Task: estimate the HSE06 result for corundum-type V₂O₃ (remark: doubtful: it includes the strain energy of another functional's geometry).
Answer: formation enthalpy -2.81 eV/atom
As measured, it has a formation enthalpy of -1218.8 kJ/mol (hexagonal, 298 K).

Q: What does MACE-MPA-0 (machine-learned potential) give for rock-salt ScP?
A: The bulk modulus K is 102 GPa.